crystal  symmetry  system  theory  result
Ti-Ir-Zn compound Ti$_{3}$Ir$_{4}$Zn  Pmma  -  r2SCAN meta-GGA  worst-axis ρ$_{0λ}$ 34.9 ×10⁻¹⁶ Ω m²
lithium silver osmium chloride (Li$_{2}$AgOsCl$_{8}$)  P$\bar{1}$  -  r2SCAN+rVV10  m*$_{DOS}$ (electrons) 8.9 m_e; effective conduction band density of states (300 K) 6.7e+20 cm^-3; CB1–CB2 separation within the CBM spin channel 0.01 eV; hole effective mass 2.3 m_e; valence-band density-of-states effective mass 4.6 m_e; effective DOS N$_{v}$ (T = 300 K) 2.4e+20 cm^-3
nickel cobalt plutonium oxide (NiCoPuO$_{6}$)  P$\bar{3}$1c  -  r2SCAN+U  energy above the convex hull 78 meV per atom; density 7.89 g/cm3; DFT+SOC formation energy -1.835 eV/atom
BiAlNi₂Zr₂  I4̄2d, tetragonal  -  r2SCAN meta-GGA  energy above the convex hull 0.0 meV per atom; cohesion energy 5.03 eV/atom; density 7.88 g/cm3; DFT+SOC formation energy -0.582 eV/atom
C$_{11}$H$_{9}$ClN$_{2}$O$_{2}$  P$\bar{1}$  -  r2SCAN+rVV10  m*$_{DOS}$ (electrons) 4.8 m_e; effective conduction band density of states (300 K) 2.7e+20 cm^-3; E$_{CB2}$ − E$_{CB1}$ 0.17 eV; hole effective mass 5.7 m_e; valence-band density-of-states effective mass 6.2 m_e; effective DOS N$_{v}$ (T = 300 K) 3.8e+20 cm^-3
Sr-Pd-Ga-Sn compound SrPd$_{2}$GaSn  P4/nmm  119Sn Mössbauer spectrum  r2SCAN meta-GGA  isomeric shift of Sn referred to CaSnO$_{3}$ or SnO$_{2}$ 1.83 mm/s; tin quadrupole splitting Δ -0.15 mm/s; electric field gradient V$_{zz}$ at Sn 1.77 ×10²¹ V/m²; (V$_{xx}$ − V$_{yy}$)/V$_{zz}$ at the Sn site 0.00
indium vanadium oxide (In$_{2}$V$_{2}$O$_{7}$)  Cm  -  r2SCAN+U  electron effective mass 1.80 m_e
Nd-Ni-Al compound NdNiAl  P$\bar{6}$2m  -  r2SCAN meta-GGA  R at λ = 450 nm 55 %; R at λ = 550 nm 57 %; R at λ = 633 nm 55 %; R at λ = 650 nm 55 %
Mn2Ni5Pt  Pbam  -  r2SCAN meta-GGA  mean atomic volume 11.9 Å³/atom
TiFe6Ga  P4/mmm  -  r2SCAN meta-GGA  electric field gradient V$_{zz}$ at Ti -1.58 ×10²¹ V/m²; (V$_{xx}$ − V$_{yy}$)/V$_{zz}$ at the Ti site 0.00; unsigned quadrupole coupling constant (QCC) of Ti 9.44 MHz; highest-frequency Ti NQR line 2.02 MHz; electric field gradient V$_{zz}$ at Ga -0.11 ×10²¹ V/m²; (V$_{xx}$ − V$_{yy}$)/V$_{zz}$ at the Ga site 0.00
yttrium nickel platinum arsenide (Y$_{2}$Ni$_{3}$PtAs$_{4}$)  P$\bar{4}$m2  -  r2SCAN meta-GGA  electric field gradient V$_{zz}$ at Y -1.30 ×10²¹ V/m²; (V$_{xx}$ − V$_{yy}$)/V$_{zz}$ at the Y site 0.44
GeO$_{4}$V  I$\bar{4}$  -  r2SCAN+U  magnetic polarization J 0.11 T